Calculations on a substitutional F impurity at the C site neighboring a Si vacancy in 4H-silicon carbide in P6_3mc, No. 186 (on the hexagonal site of Si and the quasi-cubic site of C, net spin 1 μB at charge +2 and 2 μB at charge +1) with DD-r2SCAN + one-dimensional multiphonon theory with HSE06 coupling (remark: may be a broken-symmetry spin state; such values missed their lab check badly, and real capture can be far faster) yield a hole trapping cross-section at 300 K, direct multiphonon mechanism, trap charge +1 before capture of 4.2e-20 cm².
With DD-r2SCAN + one-dimensional multiphonon theory with HSE06 coupling, we obtain for a substitutional S impurity at the O site in IGZO (InGaZnO4) in P2/m, No. 10 (with its cations ordered, on the O site with 1 Ga + 3 In neighbours at a mean 2.15 Å, net spin 0 μB at charge +6 and 1 μB at charge +5, in a metastable form at charge +6) (remark: it has rearranged away from the named sites; the same atoms are lower as another defect; one charge is never the lowest (negative U); an unsure charge correction; the carrier changes its orbital on the way; from an extrapolated curve; near or past the s-wave limit, so it only shows fast capture; such values missed their lab check badly, and real capture can be far faster) an electron trapping cross-section at 300 K, direct multiphonon mechanism, trap charge +6 before capture of 7.6e-13 cm².
With HSE06 + one-dimensional multiphonon theory, we obtain for a substitutional Sn impurity at the Si site in beta-silicon nitride in P6_3/m, No. 176 (net spin 1 μB at charge -1 and 0 μB at charge -2) (remark: one charge is never the lowest (negative U); it has rearranged away from the named sites; one vibration describes it poorly; depends on where the coupling is taken; such values missed their lab check badly, and real capture can be far faster) an electron trapping cross-section at 300 K, direct multiphonon mechanism, trap charge -1 before capture of 8.5e-18 cm², an electron trapping cross-section at 150 K, direct multiphonon mechanism, trap charge -1 before capture of 9.4e-19 cm², an electron trapping cross-section at 450 K, direct multiphonon mechanism, trap charge -1 before capture of 2.3e-17 cm², a Cn (300 K, direct multiphonon capture, defect charge q = -1 before capture) of 1.2e-10 cm³/s and an activation energy of the electron capture cross-section near 300 K, charge state -1 of 0.07 eV.
With DD-r2SCAN + one-dimensional multiphonon theory with HSE06 coupling, we obtain for a substitutional Pd impurity at the Si site in zinc blende SiGe (an ordered alloy, net spin 0 μB at charge 0 and 1 μB at charge -1) (remark: the same atoms are lower as another defect; the spin is unsure; the carrier changes its orbital on the way; from an extrapolated curve; such values missed their lab check badly, and real capture can be far faster) an electron trapping cross-section at 300 K, direct multiphonon mechanism, trap charge 0 before capture of 1.6e-19 cm².
With HISS + one-dimensional multiphonon theory with HSE06 coupling, we obtain for a substitutional Ti impurity at the Hf site in baddeleyite-type hafnium oxide (net spin 1 μB at charge +1 and 0 μB at charge 0) (remark: the host also self-traps holes; from an extrapolated curve; near or past the s-wave limit, so it only shows fast capture; such values missed their lab check badly, and real capture can be far faster) a hole trapping cross-section at 300 K, direct multiphonon mechanism, trap charge 0 before capture of 1.2e-14 cm².
With HSE06 + one-dimensional multiphonon theory, we obtain for an Au interstitial defect in corundum (alumina) (net spin 0 μB at charge +1 and 1 μB at charge 0, in a metastable form at charge 0) (remark: one charge is never the lowest (negative U); it has rearranged away from the named sites; from an extrapolated curve; near or past the s-wave limit, so it only shows fast capture; such values missed their lab check badly, and real capture can be far faster) an electron trapping cross-section at 300 K, direct multiphonon mechanism, trap charge +1 before capture of 6.1e-13 cm², an electron trapping cross-section at 150 K, direct multiphonon mechanism, trap charge +1 before capture of 6.8e-13 cm², an electron trapping cross-section at 450 K, direct multiphonon mechanism, trap charge +1 before capture of 5.8e-13 cm², a Cn (300 K, direct multiphonon capture, defect charge q = +1 before capture) of 1.1e-05 cm³/s and an activation energy of the electron capture cross-section near 300 K, charge state +1 of 0.00 eV.
Calculations on a substitutional W impurity at the Ga site in wurtzite gallium nitride (net spin 1 μB at charge +2 and 2 μB at charge +1) with DD-r2SCAN + one-dimensional multiphonon theory with HSE06 coupling (remark: other routes probably dominate; such values missed their lab check badly, and real capture can be far faster) yield an electron trapping cross-section at 300 K, direct multiphonon mechanism, trap charge +2 before capture of 4.2e-18 cm².
With r2SCAN + one-dimensional multiphonon theory with HSE06 coupling, we obtain for interstitial H in diamond cubic Si in Fd-3m (net spin 1 μB at charge 0 and 0 μB at charge -1, in a metastable form at charge 0) (remark: one charge is never the lowest (negative U); other routes probably dominate; such values missed their lab check badly, and real capture can be far faster) an electron trapping cross-section at 300 K, direct multiphonon mechanism, trap charge 0 before capture of 1.7e-17 cm².
Calculations on Al on Si's site in Si2N2O in Cmc21 (net spin 1 μB at charge 0 and 0 μB at charge -1) with r2SCAN + one-dimensional multiphonon theory with HSE06 coupling (remark: from an extrapolated curve; near or past the s-wave limit, so it only shows fast capture; such values missed their lab check badly, and real capture can be far faster) yield a hole trapping cross-section at 300 K, direct multiphonon mechanism, trap charge -1 before capture of 1.7e-12 cm².
With r2SCAN + one-dimensional multiphonon theory with HSE06 coupling, we obtain for a substitutional Hg impurity at the Zr site in monoclinic zirconia (net spin 0 μB at charge 0 and 1 μB at charge -1, in a metastable form at charge 0) (remark: a lower electronic state was found; one charge is never the lowest (negative U); the host also self-traps holes; near or past the s-wave limit, so it only shows fast capture; such values missed their lab check badly, and real capture can be far faster) a hole trapping cross-section at 300 K, direct multiphonon mechanism, trap charge -1 before capture of 7.7e-15 cm².
Calculations on a La vacancy in hexagonal lanthanum oxide in P-3m1, No. 164 (net spin 1 μB at charge 0 and 0 μB at charge -1, in a metastable form at charge 0) with DD-r2SCAN + one-dimensional multiphonon theory with HSE06 coupling (remark: the same atoms are lower as another defect; the host also self-traps holes; from an extrapolated curve; other routes probably dominate; near or past the s-wave limit, so it only shows fast capture; such values missed their lab check badly, and real capture can be far faster) yield a hole trapping cross-section at 300 K, direct multiphonon mechanism, trap charge -1 before capture of 2.7e-14 cm².
With HISS + one-dimensional multiphonon theory with HSE06 coupling, we obtain for a N interstitial defect in alpha-quartz silica (net spin 1 μB at charge -2 and 0 μB at charge -3, in a metastable form at charge -2) (remark: one charge is never the lowest (negative U); an unsure charge correction; one vibration describes it poorly; the repulsion is overstated; such values missed their lab check badly, and real capture can be far faster) an electron trapping cross-section at 300 K, direct multiphonon mechanism, trap charge -2 before capture of 6.1e-23 cm².
Calculations on a Ga vacancy in cubic gallium arsenide (net spin 1 μB at charge -2 and 0 μB at charge -3) with HSE06 + one-dimensional multiphonon theory (remark: from an extrapolated curve; other routes probably dominate; such values missed their lab check badly, and real capture can be far faster) yield a hole trapping cross-section at 300 K, direct multiphonon mechanism, trap charge -3 before capture of 1.9e-20 cm², a hole trapping cross-section at 150 K, direct multiphonon mechanism, trap charge -3 before capture of 1.4e-23 cm², a hole trapping cross-section at 450 K, direct multiphonon mechanism, trap charge -3 before capture of 1.6e-18 cm², a Cp (300 K, direct multiphonon capture, defect charge q = -3 before capture) of 2.9e-13 cm³/s and an activation energy of the hole capture cross section near 300 K for charge state -3 of 0.29 eV.
With HSE06 + one-dimensional multiphonon theory, we obtain for interstitial N in wurtzite ZnO in P63mc (net spin 0 μB at charge +3 and 1 μB at charge +2) (remark: the same atoms are lower as another defect; one charge is never the lowest (negative U); the carrier changes its orbital on the way; the repulsion is overstated; such values missed their lab check badly, and real capture can be far faster) a hole trapping cross-section at 300 K, direct multiphonon mechanism, trap charge +2 before capture of 2.1e-21 cm², a hole trapping cross-section at 150 K, direct multiphonon mechanism, trap charge +2 before capture of 6e-24 cm², a hole trapping cross-section at 450 K, direct multiphonon mechanism, trap charge +2 before capture of 2.9e-20 cm², a Cp (300 K, direct multiphonon capture, defect charge q = +2 before capture) of 1.9e-14 cm³/s and an activation energy of the hole capture cross section near 300 K for charge state +2 of 0.19 eV.
Calculations on Co at a substitutional site in diamond-cubic germanium (net spin 2 μB at charge -1 and 3 μB at charge -2) with DD-r2SCAN + one-dimensional multiphonon theory with HSE06 coupling (remark: depends on the cell's size; this level is far from its measurements; other routes probably dominate; such values missed their lab check badly, and real capture can be far faster) yield an electron trapping cross-section at 300 K, direct multiphonon mechanism, trap charge -1 before capture of 1.8e-23 cm².
With HSE06 + one-dimensional multiphonon theory, we obtain for an O vacancy neighboring a H interstitial defect in β-gallium oxide (on the O site with 3 Ga neighbours at a mean 1.91 Å, net spin 1 μB at charge +2 and 0 μB at charge +1, in a metastable form at charge +1) (remark: one charge is never the lowest (negative U); the pair isn't bound at some charges; the host also self-traps holes; the repulsion is overstated; such values missed their lab check badly, and real capture can be far faster) a hole trapping cross-section at 300 K, direct multiphonon mechanism, trap charge +1 before capture of 2.5e-22 cm², a hole trapping cross-section at 150 K, direct multiphonon mechanism, trap charge +1 before capture of 2.6e-24 cm², a hole trapping cross-section at 450 K, direct multiphonon mechanism, trap charge +1 before capture of 3e-21 cm², a Cp (300 K, direct multiphonon capture, defect charge q = +1 before capture) of 1.5e-15 cm³/s and an activation energy of the hole capture cross section near 300 K for charge state +1 of 0.17 eV.